crystal & case & method & axial stress at an applied strain of 14.25% [GPa] & axial stress at an applied strain of 15% [GPa] & axial stress at an applied strain of 18% [GPa] \\
\hline
fcc Cu Σ5 (310)[001] symmetric tilt GB with H on an interstitial site & H at one atom per 0.20 nm² of GB, loading along the GB normal at 0 K, no Poisson relaxation, 40-site bicrystal cell, narrowest dimension 3.6 Å, GB separation 12 Å, strain from clean bicrystal length L$_0$, σ > 0 in tension & DFT (r2SCAN) & 14.2 & 12.4 & 11.6 \\